Computed values

crystal  space group  experiment  functional  remark  result
cubic HoTl(110)/cubic Bi$_{2}$Ru$_{2}$O$_{7}$(110) interface  -  -  r2SCAN+rVV10  -  work per unit area to separate the interface into two free surfaces 3.70 J m-2; closest atomic contact across the interface 2.01 Å; contact potential difference -0.525 eV
vertical PtSe$_{2}$/Mo$_{0.5}$W$_{0.5}$S$_{2}$ heterostructure of monolayers  -  -  r2SCAN+rVV10 with HSE06 band edges  -  conduction band offset ΔE$_{c}$ (positive if lower in the bottom layer) -0.144 eV
cubic Fe$_{2}$TiSi (iron titanium silicide)  Fm-3m  -  DFT (r2SCAN)  -  strain ε of the best symmetry-retaining coincidence lattice with InP(001) 4.6 %; MCIA on InP(001) (mismatch ≤ 2%) 140 Å²; in-plane strain for the best simple symmetry-conserving match to (001)-oriented InP 4.64 %; in-plane strain for the best simple epitaxial match to (001)-oriented InP 4.6 %
amorphous SiO$_{2}$/HfO$_{2}$ with a mixed-oxide dipole layer (75% Sr, 25% Yb)  -  -  DFT (r2SCAN)  a learned potential made the glass  ΔV$_{T}$ -0.788 V; added thickness 2.48 Å; per-cation energy referenced to the corresponding crystalline oxide -0.835 eV
cubic TiN(100)/orthorhombic FeSe$_{2}$(101) interface  -  -  r2SCAN+rVV10  this method failed a lab check: work of separation  work per unit area to separate the interface into two free surfaces 1.13 J m-2
Fm-3m CaO(100) on Pnnm CaBr2(100)  -  -  r2SCAN+rVV10  -  work per unit area to separate the interface into two free surfaces 0.168 J m-2; closest atomic contact across the interface 3.24 Å; interfacial dipole 0.000240 eV
tetragonal MoSi$_{2}$(001) deposited on cubic RbF(100)  -  -  r2SCAN+rVV10 with HSE06 band edges  this method failed a lab check: a barrier's change between two metals on one substrate  E$_{c}$ − E$_{F}$ at the interface 2.75 eV; E$_{F}$ − E$_{v}$ at the interface 4.99 eV
Ge–InGaAs (31.25% In) heterointerface (substrate: GaAs(110))  -  -  HSE06 + SOC  -  valence band offset ΔE$_{v}$ (positive if lower in the second layer) 0.394 eV; computed band gap E$_{g}$ of the first layer 0.711 eV; computed band gap E$_{g}$ of the second layer 0.901 eV
cubic TaIr$_{3}$(110)/cubic RuSi(110) interface  -  -  r2SCAN+rVV10  this method failed a lab check: work of separation  work per unit area to separate the interface into two free surfaces 5.16 J m-2
cubic SrSe(100) grown on rhombohedral Bi$_{2}$Te$_{3}$(0001)  -  -  r2SCAN+rVV10 with HSE06 band edges  -  valence band offset ΔE$_{v}$ (positive if lower in the substrate) 0.136 eV; conduction band offset ΔE$_{c}$ (positive if lower in the substrate) 2.81 eV
hexagonal V$_{2}$GaC(0001)/orthorhombic GeAsSe(001) interface  -  -  r2SCAN+rVV10  -  closest atomic contact across the interface 2.42 Å; interfacial dipole -0.0932 eV
cubic Pt(110) deposited on cubic PoO$_{2}$(110)  -  -  r2SCAN+rVV10 with HSE06 band edges  this method failed a lab check: a barrier's change between two metals on one substrate  E$_{F}$ − E$_{v}$ at the interface 2.02 eV
ZnTe–Hg$_{0.1875}$Cd$_{0.75}$Mg$_{0.0625}$S$_{0.75}$Se$_{0.25}$ heterointerface (substrate: InP(001))  -  -  HSE06 + SOC  -  conduction band offset ΔE$_{c}$ (positive if lower in the first layer) -1.63 eV; valence band offset ΔE$_{v}$ (positive if lower in the second layer) 1.21 eV; computed band gap E$_{g}$ of the first layer 2.02 eV; computed band gap E$_{g}$ of the second layer 1.60 eV
hexagonal MoP(0001)/cubic LaCd(111) interface  -  -  r2SCAN+rVV10  -  work per unit area to separate the interface into two free surfaces 3.02 J m-2; closest atomic contact across the interface 2.70 Å; contact potential difference 2.37 eV
monolayer WSe2 on Pb(100)  -  -  r2SCAN+rVV10  -  unrelaxed interfacial cleavage energy 0.346 J m-2; interfacial spacing 3.43 Å; contact work function 3.98 eV; vacuum level change (sheet-covered minus bare surface) 0.168 eV
monolayer SnSe2 on RhTe2  -  -  r2SCAN+rVV10  -  unrelaxed interfacial cleavage energy 0.340 J m-2; interfacial spacing 3.06 Å; contact work function 5.18 eV; vacuum level change (sheet-covered minus bare surface) 0.00397 eV
tetragonal VNi$_{3}$(101)/cubic LaAlO$_{3}$(110) interface  -  -  r2SCAN+rVV10  -  closest atomic contact across the interface 1.92 Å; interfacial dipole 1.09 eV
trigonal BaZnO$_{2}$ (barium zinc oxide)  P3$_{1}$21  -  hybrid DFT (HSE06)  -  hole Fermi surface complexity factor (HSE06) 1.3; hole mass m$_{h}$ along the lowest-mass direction with the HSE06 hybrid functional 3.92 mₑ; largest eigenvalue of the HSE06 hole effective mass tensor 4.61 mₑ; HSE06 minimum direct VB1–VB2 splitting near the VBM 0.01 eV; assured HSE06 complexity factor for holes 1.3; assured hole density-of-states effective mass (HSE06) 3.78 mₑ
indium in copper at 800 K  -  -  DFT (r2SCAN)  -  ΔG$_{seg}$ (bulk → GB) -0.536 eV; minimum segregation energy -0.925 eV; volume misfit of the solute atom 9.81 Å^3
I-4 ZnIn2Se4(001) on Pbam PbZrO3(001), fit 2  -  -  r2SCAN+rVV10  -  work per unit area to separate the interface into two free surfaces 1.09 J m-2; closest atomic contact across the interface 2.16 Å; interfacial dipole 1.82 eV
MoSi2 on Si(111)  -  MoSi2 on Si: Schottky barrier for electrons 0.55 eV (n-type Si, tetragonal MoSi2 film), Schottky barrier for holes 0.55 eV (p-type)  r2SCAN with HSE06 band edges  this method failed a lab check: a barrier's change on adding atoms  E$_{c}$ − E$_{F}$ at the interface 0.567 eV; E$_{F}$ − E$_{v}$ at the interface 0.552 eV
hexagonal Tc(0001)/rhombohedral LaAlO$_{3}$(0001) interface  -  -  r2SCAN+rVV10  -  closest atomic contact across the interface 2.14 Å; interfacial dipole 1.59 eV
rhombohedral Bi$_{2}$Te$_{2}$Se(0001)/trigonal HfSe$_{2}$(0001) interface  -  -  r2SCAN+rVV10  -  work per unit area to separate the interface into two free surfaces 0.239 J m-2; closest atomic contact across the interface 3.64 Å; interfacial dipole -0.0794 eV
orthorhombic SrNbO$_{3}$(010)/tetragonal ZrO$_{2}$(001) interface, coincidence cell 2  -  -  r2SCAN+rVV10  this method failed a lab check: work of separation  work per unit area to separate the interface into two free surfaces 1.39 J m-2